With HSE06, we obtain for a S$_\text{O}$ center in cuprite (Cu$_{2}$O) a minimum S–Cu interatomic distance in charge state 0 of 2.09 Å and a displacement of S from the lattice site in charge state 0 of 0.02 Å.